Simulation summary

1. reaction Pt(CH3)3Cp(g) + SiH4(g) → PtSi(s) + CpH(g) + 3/2 C2H4(g) + 3 H2(g): rev-vdW-DF2 (remark: this method missed its lab check, putting depositions too far uphill) reaction energy without zero-point or thermal corrections -1.31 eV, reaction free energy at 200 °C with each gas at 1 bar -3.64 eV, reaction free energy at 300 °C with each gas at 1 bar -4.05 eV, reaction free energy at 400 °C with each gas at 1 bar -4.47 eV
2. reaction Al(CH3CH(CH2)CH3)3(g) + CoH(PF3)4(g) → CoAl(s) + 3 CH3C(CH2)CH3(g) + 4 PF3(g) + 2 H2(g): RPBE//rev-vdW-DF2 (remark: this method missed its lab check, putting depositions too far uphill) reaction energy without zero-point or thermal corrections 1.69 eV, reaction free energy at 200 °C with each gas at 1 bar -4.05 eV, reaction free energy at 300 °C with each gas at 1 bar -5.10 eV, reaction free energy at 400 °C with each gas at 1 bar -6.14 eV
3. the reaction 1/2 NiSi(s) + Si2Cl6(g) → 1/2 NiSi2(s) + 3/2 SiCl4(g): optB88-vdW//rev-vdW-DF2 (remark: not checked against measurements) reaction energy without zero-point or thermal corrections -0.01 eV, reaction free energy at 200 °C with each gas at 1 bar -0.28 eV, reaction free energy at 300 °C with each gas at 1 bar -0.33 eV, reaction free energy at 400 °C with each gas at 1 bar -0.38 eV
4. the reaction 2 Ni(PF3)4(g) + 1/2 Si2Cl6(g) + 3/2 H2(g) → Ni2Si(s) + 8 PF3(g) + 3 HCl(g): r2SCAN+rVV10//rev-vdW-DF2 (remark: this method missed its lab check, putting depositions too far uphill) reaction energy without zero-point or thermal corrections 5.96 eV, reaction free energy at 200 °C with each gas at 1 bar 0.20 eV, reaction free energy at 300 °C with each gas at 1 bar -0.88 eV, reaction free energy at 400 °C with each gas at 1 bar -1.95 eV